Computed values

Calculations on interstitial As at the Σ19 (331)[1-10] symmetric tilt grain boundary in diamond-cubic Si (defect charge 0, 1 atom per 0.97 nm² of GB plane) with DD-PBE0 (remark: not checked against measurements) yield a min E_seg vs. interstitial solute in bulk Si (E_seg < 0: segregation favored) of -1.83 eV.